Calculated properties

compound & space group & method & formation energy from the elements [eV atom⁻¹] \\
\hline
Na6Al2As3P & Cm & PET-OMat-S (machine-learned potential) & -0.52 \\
In2Al3GaP4Sb2 & Cm & PBEsol & -0.23 \\
RuCo2Ag & P3m1 & r2SCAN & 0.32 \\
sodium nickel chloride NaNiCl3 & R-3 & r2SCAN & -1.44 \\